crystal, symmetry, functional, remark, "theoretical gap between occupied and unoccupied bands at the sampled k-points (may overestimate the band gap, reported as 0 below 0.1 eV) [eV]"
Tl2AuCoF6, "P-1, No. 2", PBE+U, -, 0.55
PrHoNi2P4, "Immm, No. 71", GGA-PBE, 4f levels left out, 0.00